Sb(0001)/SrHfO₃(001) (orthorhombic perovskite structure) | r2SCAN+rVV10 (remark: this method failed a lab check: a work of adhesion's change between two substrates) | W_sep: 0.46 J/m² | work of adhesion (capped at twice the metal surface energy): 0.46 J/m²
Ge(110) with a SiGe(110) overlayer | r2SCAN+rVV10 with HSE06 band edges (remark: not checked against measurements) | valence band lineup (SiGe measured from Ge): -0.45 eV | conduction band lineup (SiGe measured from Ge): -0.12 eV
TiW(100) [bcc (100)] covered by Nb₃B₂(100) | r2SCAN+rVV10 | W_sep: 5.13 J/m² | shortest distance across the interface: 2.37 angstrom | ΔΦ (Nb₃B₂ relative to TiW): -0.35 eV
Pt(001)/CaCO₃(10−14) (calcite structure) | r2SCAN+rVV10 with HSE06 band edges | n-SBH: 4.59 eV